DFT results

crystal & case & theory & remark & ²⁹Si a$_{iso}$ [MHz] & ²⁹Si anisotropic hyperfine parameter b (with A∥ = a + 2b) [MHz] \\
\hline
Si & silicon self-interstitial, charge +1, spin 1/2, about C3v symmetry, nucleus: Si with 4 Si at 2.35 to 2.38 Å, 3.06 Å from the atom with the most spin, mean of 3 alike & DD-PBE0 on HSE06 geometries & this charge is never the stable one; the isotropic part lacks core polarization & -16.1 & -1.56 \\